Ni1 P1 Zr1 (space group P6₃/mmc, No. 194) was studied in r²SCAN, where its E_form equals -1.25 eV/atom.

Within r2SCAN+rVV10, Li1 Lu3 S7 Si1 (space group P6₃, No. 173) is found to have an E_form of -1.85 eV/atom.

MoSi2-type FeAl2 (space group I4/mmm) was studied in r²SCAN, where its E_form equals -0.26 eV/atom. Experimentally, FeAl2 (P-1) has a formation enthalpy of -81.59 kJ/mol (298 K).

As2 Ba1 In1 Li1 (space group P2/m, No. 10) was studied in HSE06, where its E_form equals -0.91 eV/atom.

Within r²SCAN, H1 Li2 Pt1 (space group R3̄m, No. 166) is found to have an E_form of -0.54 eV/atom.

Ir2 Rb1 Sb2 (space group I4/mmm, No. 139) was studied in r2SCAN+rVV10, where its E_form equals -0.33 eV/atom.

Within r²SCAN, ScPd5Al2 (space group I4/mmm) is found to have an E_form of -0.94 eV/atom.

Within PBE, Ge1 Ir3 La2 (space group R3̄m, No. 166) is found to have an E_form of -0.72 eV/atom.

Ca4 Ge1 S4 Se1 (space group I4, No. 79) was studied in HSE06, where its E_form equals -1.85 eV/atom.

Within optB86b-vdW, Bi2 Br1 Cl1 (space group C2/m, No. 12) is found to have an E_form of -0.60 eV/atom.

CuTe2I (space group P21/c) was studied in r2SCAN+rVV10, where its E_form equals -0.10 eV/atom.

Cu2 Na1 S2 (space group R3̄m, No. 166) was studied in r2SCAN+rVV10, where its E_form equals -0.61 eV/atom.